According to DFT (LDA), Pt (platinum) (space group Fm-3m) has a density of states within about 0.2 eV of the Fermi level of 1.741 states/eV per atom and a mean Fermi velocity of 4.476 10⁵ m/s.

At the PET-MAD-S 1.6 (machine-learned potential) level, Ba2TiSnO6 (space group P4/mmm) (+3% uniaxial strain along [001]) shows an energy relative to the unstrained cell of 8.629 meV/atom and a uniaxial stress, positive in tension of 6.538 GPa.